Calculated properties

Within HSE, MgPbSn4Se3S3 in P2/m, #10 (remark: doubtful: it includes the strain energy of another functional's geometry) is found to have an energy relative to the composition-weighted average of MgPbSn4Se6 and MgPbSn4S6 in their P2/m forms of 9.617 meV per atom.